Computed values

LDA run on Zn6S5Se (C2, #5), (100)-oriented surface, 11.5 Å slab finished: ionisation energy = 5.96 eV
r2SCAN run on MgSnPAs (Cc, #9), (010)-oriented surface, 4.2 Å slab finished: ionisation energy = 5.78 eV